Within r2SCAN+rVV10//rev-vdW-DF2, the reaction cyclo[CH2CH2CHCHCH2CHCHCH]* + O* → cyclo[CH2CHCHCHCH2CHCHCH]* + OH* on Rh(111) (remark: the same calculation in rev-vdW-DF2 missed its lab check; a lower path, on which other bonds change too, may exist; the slab's lower magnetic state isn't used) is found to have an activation barrier with respect to the separately adsorbed reactants of 1.26 eV.

Within optB88-vdW//rev-vdW-DF2, the reaction CH2CC* + O* → CHCC* + OH* on Ru(0001) (remark: the same calculation in rev-vdW-DF2 missed its lab check) is found to have an activation barrier with respect to the separately adsorbed reactants of 1.76 eV.

the reaction CH3NCHO* + O* → CH3NCO* + OH* on Cu(111) was studied in rev-vdW-DF2 (remark: this method missed its lab check), where its activation barrier with respect to the separately adsorbed reactants equals 1.57 eV.

Within optB88-vdW//rev-vdW-DF2, the reaction TaCl* + H* → Ta* + HCl* on Al-terminated Al3Ta(110) (remark: the same calculation in rev-vdW-DF2 missed its lab check; a lower minimum lies just before the saddle; the top lies below the separated reactants or products) is found to have an activation barrier with respect to the separately adsorbed reactants of 2.09 eV.

Within RPBE//rev-vdW-DF2, the reaction Ti(N(CH3)2)* + H* → Ti* + HN(CH3)2* on Si-terminated C49-TiSi2(021) (axes a < c < b) is found to have an activation barrier with respect to the separately adsorbed reactants of 2.28 eV.

Within r2SCAN+rVV10//rev-vdW-DF2, the reaction acac* + HI* → Hacac* + I* on Ir(111) (Hacac: acetylacetone (enol), acac: acetylacetonate) (remark: the same calculation in rev-vdW-DF2 missed its lab check; the path may rise further; only an estimate, as no saddle converged) is found to have an activation barrier with respect to the separately adsorbed reactants of 0.71 eV.

the elementary step NH₃* + Br* → NH₂* + HBr* on TiSi(210) with Si termination (b < c < a setting) was studied in optB88-vdW//rev-vdW-DF2 (remark: the same calculation in rev-vdW-DF2 missed its lab check), where its activation barrier with respect to the separately adsorbed reactants equals 1.86 eV.

Within RPBE//rev-vdW-DF2, the reaction AlH(CH3)2* + IrF6* → AlH(CH3)2F* + IrF5* on Al/Ir-terminated IrAl(110) (remark: a bond is so stretched that an adsorbate may be little more than its pieces; the surface itself rearranges; the barrier may be far too high, as the path may not begin at the reactant's lowest pose; the saddle is mainly another motion than the bond's breaking; further bonds break past the saddle) is found to have an activation barrier with respect to the separately adsorbed reactants of 0.67 eV.

Within optB88-vdW//rev-vdW-DF2, CH₃* + O* → CH₂* + OH* on Pt(111) (remark: the same calculation in rev-vdW-DF2 missed its lab check) is found to have an activation barrier with respect to the separately adsorbed reactants of 1.54 eV.

Within r2SCAN+rVV10//rev-vdW-DF2, CH₂CCH* + O* → CHCCH* + OH* on W(110) (remark: the same calculation in rev-vdW-DF2 missed its lab check) is found to have an activation barrier with respect to the separately adsorbed reactants of 1.94 eV.

Within RPBE//rev-vdW-DF2, the reaction Ni(EtCp)* + H* → Ni* + EtCpH* on Al/Ni-terminated NiAl(110) (EtCpH: 1-ethylcyclopentadiene) (remark: only an estimate, as no saddle converged) is found to have an activation barrier with respect to the separately adsorbed reactants of 2.29 eV.

the surface reaction TiCpCl3(ads) + AlH₂(ads) → TiCpCl2(ads) + AlH₂Cl(ads) on Al-terminated γ-TiAl(110) was studied in r2SCAN+rVV10//rev-vdW-DF2 (remark: the same calculation in rev-vdW-DF2 missed its lab check; the energy of spin polarization is rev-vdW-DF2's; the slab's lower magnetic state isn't used), where its activation barrier with respect to the separately adsorbed reactants equals 0.28 eV.